polar orthorhombic (Pca21) Hf0.5Zr0.5O2 with Y on 12.5% of the cation sites and Ta on 12.5% of the cation sites, stress-free, one quasi-random Hf12Zr12Y4Ta4O64 cell by PBEsol (remark: not checked against measurements) => Hill-averaged bulk modulus 201 GPa, shear modulus (Voigt–Reuss–Hill average) 102 GPa
La,Si-codoped polar orthorhombic (Pca2_1) HfO2 with La on 6.25% and Si on 3.12% of the cation sites and compensating vacancies on 1.56% of the O sites, stress-free, one quasi-random Hf29La2SiO63 cell by r2SCAN+rVV10 (remark: not checked against measurements; a more distorted form of the stress-free polar phase is lower) => Hill-averaged bulk modulus 210 GPa, shear modulus (Voigt–Reuss–Hill average) 99 GPa
polar orthorhombic (Pca21) ZrO2 with La on 6.25% of the cation sites, Ge on 3.12% of the cation sites and compensating vacancies on 1.56% of the O sites, stress-free, one quasi-random Zr29La2GeO63 cell by PBEsol (remark: not checked against measurements; uncertain, as one strain is very soft) => Hill-averaged bulk modulus 196 GPa, shear modulus (Voigt–Reuss–Hill average) 79 GPa